{"formula": "intermetallic TiAg₂Al", "sg": "P4/mmm, #123", "case": "lattice fixed to that of TiCu₂Al", "xc": "r²SCAN", "minimum optical phonon frequency ω_min at the Γ point (imaginary modes negative) [1/cm]": 138.8}
{"formula": "Ga₇P₆Sb", "sg": "R3m, #160", "xc": "GGA-PBEsol", "ΔH_f [eV/atom]": -0.32}
{"formula": "intermetallic Ta₅W₂", "sg": "R3̄m, #166", "xc": "HSE12s+SOC", "DOS near E_F (about ±0.2 eV) [states/eV per atom]": 0.785}
{"formula": "intermetallic V₄CuNi₃", "sg": "Fmm2, #42", "xc": "r²SCAN", "a-axis lattice constant [Å]": 4.949, "lattice parameter b [Å]": 8.351, "cell length c [Å]": 9.141, "D_calc [g cm⁻³]": 7.795, "average nearest-neighbour interatomic distance [Å]": 2.469, "smallest first-neighbour distance of copper [Å]": 2.475}
{"formula": "C₁₀H₁₄O₄Pt", "sg": "P1̄, #2", "case": "biaxially strained by -2.4% in the (001) plane, cell otherwise fixed", "xc": "r²SCAN+D3(BJ)", "CBM effective mass [m_e]": 2.50}
{"formula": "InSeO₃H", "sg": "P1̄, #2", "xc": "B1WC", "calculated VBM–CBM gap [eV]": 3.52}
{"formula": "MgBe₃Se₄ (magnesium beryllium selenide)", "sg": "P4̄3m, #215", "case": "-1.5% (001) biaxial strain", "xc": "rSCAN", "cell volume per atom [Å3/atom]": 19.0}
{"formula": "Ti₂CrIr₂CuGa₂", "sg": "P4̄m2, #115", "case": "+1% [100] uniaxial strain", "xc": "r²SCAN", "net magnetization [μ_B/atom]": 0.22}
{"formula": "intermetallic Ca₂LiGa₃Al₄", "sg": "P4̄m2, #115", "xc": "GGA-PBEsol", "remark": "without LO-TO splitting", "top zone-centre optical mode [1/cm]": 421}
{"formula": "CaO₂ (calcium oxide)", "sg": "C2/c, #15", "experiment": "CaO2 (I4/mmm): formation enthalpy = -654.82 kJ/mol (298 K)", "xc": "HSE", "ΔH_f [eV/atom]": -2.03}
{"formula": "Ti2InSi", "sg": "P4/mmm", "xc": "r²SCAN", "DOS near E_F (about ±0.2 eV) [states/eV per atom]": 0.492, "Fermi-surface average of v_F [10⁵ m/s]": 3.633, "isotropic shear modulus μ (Hill approximation) [GPa]": 51.99, "VRH-averaged elastic modulus E [GPa]": 136.3, "stiffness matrix element C11 [GPa]": 221.7, "stiffness matrix element C12 [GPa]": 63.94}
{"formula": "AsCl₃", "sg": "R3̄, #148", "xc": "B1WC", "calculated lowest direct band-gap energy E_dir [eV]": 5.105}
{"formula": "intermetallic Pd₅Zn", "sg": "P4/mmm, #123", "xc": "PET-OMAD-S (machine-learned potential)", "stiffness matrix element C44 [GPa]": 81.76, "ν_H": 0.374, "longitudinal wave velocity of the polycrystalline aggregate [km/s]": 4.638, "aggregate shear-wave velocity V_S [km/s]": 2.079, "Debye temperature from elastic constants [K]": 287.9}
{"formula": "intermetallic FeMnNi₃", "sg": "Cmcm, #63", "case": "pressure: 7.5 GPa", "xc": "r²SCAN", "cell volume per atom [Å3/atom]": 11.1}
{"formula": "Ag₂TlFeS₄ (silver thallium iron sulfide)", "sg": "I4̄, #82", "xc": "PET-OMat-S (machine-learned potential)", "cell volume per atom [Å3/atom]": 23.6}
{"formula": "BaAg₂GeSSe₃", "sg": "P1, #1", "xc": "HSE", "calculated VBM–CBM gap [eV]": 1.22}